DFT results

| Compound | Symmetry | Case | Method | Remark | Result |
|---|---|---|---|---|---|
| Sr2PtAl (11-20) surface | R3m, no. 160 | 10.8 Å film | hybrid DFT (HSE06) | - | density of states within about 0.2 eV of the Fermi level 0.679 states/eV per atom |
| GaAlAsSb (010) surface | Cm, no. 8 | 8.0 Å film | DFT-PBEsol | - | density of states within about 0.2 eV of the Fermi level 0.441 states/eV per atom |
| MgAgCu2 (100) surface | I-4m2, no. 119 | 3.8 Å film | DFT (LDA) | - | density of states within about 0.2 eV of the Fermi level 0.402 states/eV per atom |
| Au4ZnGe (010) surface | Fddd, no. 70 | 6.7 Å film | HSEsol | - | density of states within about 0.2 eV of the Fermi level 0.353 states/eV per atom |
| Sc5As4Se | I4/m | - | r2SCAN-L | - | density of states within about 0.2 eV of the Fermi level 0.231 states/eV per atom |
| MgNi2Al (110) surface | Fm-3m, no. 225 | 6.2 Å film | hybrid DFT (HSE06) | - | density of states within about 0.2 eV of the Fermi level 0.433 states/eV per atom |
| LaPd4Sn6 (001) surface | I-42m, no. 121 | 10.0 Å film | DFT (r2SCAN) | - | density of states within about 0.2 eV of the Fermi level 0.379 states/eV per atom |
| WIr2Ga (110) surface | P4/mmm, no. 123 | 4.0 Å film | DFT (r2SCAN) | - | density of states within about 0.2 eV of the Fermi level 0.870 states/eV per atom |
| Fr2BiF6 | - | (10-11) slab, about 8 Å thick (on the ordered crystal's own axes) | DFT-PBEsol | - | density of states within about 0.2 eV of the Fermi level 0.566 states/eV per atom |
| LaAg5Zn7 | C2 | (100) surface, 13.7 Å film | DFT (LDA) | - | density of states within about 0.2 eV of the Fermi level 0.482 states/eV per atom |
| RuO3 (ruthenium trioxide) | P6322, no. 182 | - | DFT-PBEsol | - | density of states within about 0.2 eV of the Fermi level 0.399 states/eV per atom |
| MgCu2Zn4 | R-3m | (10-11) surface, 10.8 Å film | BEEF-vdW | doubtful: the cells may differ in a second way, such as a distortion that only some of them made, so their differences needn't come from the stated change | density of states within about 0.2 eV of the Fermi level 0.307 states/eV per atom |
| Rh4Co (10-11) surface | R-3m, no. 166 | 4.6 Å film | BEEF-vdW | - | density of states within about 0.2 eV of the Fermi level 1.633 states/eV per atom; spin polarisation near the Fermi level -20.35 %; largest spin moment on one atom 1.873 μB |
| HfZrMo | - | (100) slab, about 8 Å thick, with Sc for the outermost Zr | DFT-PBEsol | - | density of states within about 0.2 eV of the Fermi level 1.366 states/eV per atom |
| Ta3Mo (110) surface | Imma, no. 74 | 7.9 Å film | r2SCAN+SOC | - | density of states within about 0.2 eV of the Fermi level 1.063 states/eV per atom |
| Cs2TaF2Br4 (110) surface | C2/m, no. 12 | 18.3 Å film | WC | - | density of states within about 0.2 eV of the Fermi level 0.533 states/eV per atom |
| Mo2CrRuN4 (11-20) surface | P3m1, no. 156 | 4.2 Å film | DFT-PBEsol | - | density of states within about 0.2 eV of the Fermi level 0.662 states/eV per atom |
| CaY3 | P-6m2 | (11-20) surface, 7.2 Å film | DFT (LDA) | - | density of states within about 0.2 eV of the Fermi level 1.925 states/eV per atom |
| AgCu4Al2 (100) surface | I4/mmm, no. 139 | 4.5 Å film | vdW-DF2 | doubtful | density of states within about 0.2 eV of the Fermi level 0.448 states/eV per atom |
| CaMgIn | P4/nmm, no. 129 | - | DFT (r2SCAN) | doubtful | density of states within about 0.2 eV of the Fermi level 0.398 states/eV per atom |
| PtAu3 | P-6m2 | - | DFT (LDA) | - | density of states within about 0.2 eV of the Fermi level 0.371 states/eV per atom; mean Fermi velocity 9.318 10⁵ m/s |
| CaIr2B2 | - | (010) film, about 9 Å thick, with Mg for the outermost Ca | DFT (r2SCAN) | - | density of states within about 0.2 eV of the Fermi level 0.339 states/eV per atom |
| YTaGe (100) surface | P4/nmm, no. 129 | 10.0 Å film | DFT (LDA) | - | density of states within about 0.2 eV of the Fermi level 0.978 states/eV per atom |
| TiAu2Zn2 | Cmcm | (001) surface, 8.6 Å film | HSEsol | - | density of states within about 0.2 eV of the Fermi level 0.445 states/eV per atom |
| Zr2TaFe | - | (110) slab, about 9 Å thick, with Co for the outermost Fe | DFT (r2SCAN) | - | density of states within about 0.2 eV of the Fermi level 0.786 states/eV per atom |
| Mn2FeCo (11-20) surface | R3m, no. 160 | 4.9 Å film | HSEsol | - | density of states within about 0.2 eV of the Fermi level 0.329 states/eV per atom; spin polarisation near the Fermi level -14.78 %; largest spin moment on one atom 4.000 μB |
| V2NiSi2 | C2/m | (001) surface, 15.2 Å film | hybrid DFT (HSE06) | - | density of states within about 0.2 eV of the Fermi level 0.393 states/eV per atom |
| Cu8Al3 (100) surface | C2/m, no. 12 | 11.9 Å film | DFT-PBEsol | - | density of states within about 0.2 eV of the Fermi level 0.375 states/eV per atom |
| PtPd5 | C2/m | - | r2SCAN+SOC | - | density of states within about 0.2 eV of the Fermi level 1.868 states/eV per atom |
| MgScZr (100) surface | I4mm, no. 107 | 8.0 Å film | DFT (r2SCAN) | - | density of states within about 0.2 eV of the Fermi level 0.929 states/eV per atom |
| Pd2AuAgSn4 | P-3m1, no. 164 | - | DFT-PBEsol | - | density of states within about 0.2 eV of the Fermi level 0.365 states/eV per atom |
| SrPdIn | P-62m, no. 189 | - | HISS | doubtful | density of states within about 0.2 eV of the Fermi level 0.424 states/eV per atom |